r2SCAN gives amorphous Si66B29Al5 oxide (remark: a learned potential made the glass) a dielectric constant κ (static) of 3.79. HSE06 gives a-GeSeS (atomic ratio Ge:Se:S = 40:22.8:37.2) (remark: a learned potential made the glass) a theoretical E_g excluding tail states of 2.39 eV. r2SCAN predicts that a-GeSbSe (atomic ratio Ge:Sb:Se = 13:15:72) (remark: a learned potential made the glass) has a dielectric constant κ (static) of 12.4. r2SCAN gives amorphous Ge23Sb18Se41Te18 (remark: a learned potential made the glass) a dielectric constant κ (static) of 22.4.